1. Be3ZnO4 (space group Amm2): GGA-PBE bulk elastic modulus 167 GPa